When a (1 1 0)-oriented surface of Nb2Mo3 in I4/mmm (4.5 Å thin film) is calculated with DFT-r2SCAN, the surface energy is 2.76 J/m2.

Measurements on Pt (Fm-3m) find a mean surface energy of 2.28 J/m² (at the melting point). We ran DFT-PBEsol on a (0 0 1)-oriented surface of platinum in Fm-3m (9.9 Å thin film) (remark: doubtful: it includes the strain energy of another functional's geometry) and found that its surface energy is 2.27 J/m2.

We ran DFT (LDA) on the (001) surface of Cu2Sb in P4/nmm (6.2 Å film) (remark: doubtful: it includes the strain energy of another functional's geometry) and found that its surface energy is 0.72 J/m2.

We ran DFT-PBEsol on a (0 0 1)-oriented surface of tin disulfide in Fd-3m (7.8 Å thin film) and found that its surface energy is 0.38 J/m2.